Calculations on manganese on the silicon site in α-Si₃N₄ (P31c) (6c site, 4 nitrogen neighbours, average distance 1.74 Å, chemical potentials fixed at the pure-element values) with rev-vdW-DF2 with HSE06 band edges (remark: not checked against measurements) yield a formation energy (EF = Eg/2) of 3.24 eV and a most stable charge state with the Fermi level at midgap of -1 e.
With rev-vdW-DF2 with HSE06 band edges, we obtain for erbium on the yttrium site in bixbyite Y₂O₃ (substitutional on Wyckoff site 24d with 6 oxygen atoms around it at a mean 2.28 Å, each species in equilibrium with its pure element) (remark: the guest's 4f shell is frozen; not checked against measurements) a formation energy (EF = Eg/2) of 0.19 eV and a most stable charge state with the Fermi level at midgap of 0.00 e.
Calculations on Hf on La's site in hexagonal La2O3 (P-3m1) (with the pure elements as reservoirs) with r²SCAN with HSE06 band edges (remark: not checked against measurements) yield a formation energy (EF = Eg/2) of -0.21 eV and a most stable charge state with the Fermi level at midgap of 1 e.
With HSE06 hybrid DFT, we obtain for an aluminum interstitial defect in beta-Ga₂O₃ (chemical potentials referenced to the elemental phases) (remark: a lower state may be missing; not checked against measurements) a formation energy (EF = Eg/2) of -3.00 eV, a most stable charge state with the Fermi level at midgap of 3 e and a ΔEf(q = +3) with the Fermi energy at the VBM of -9.34 eV.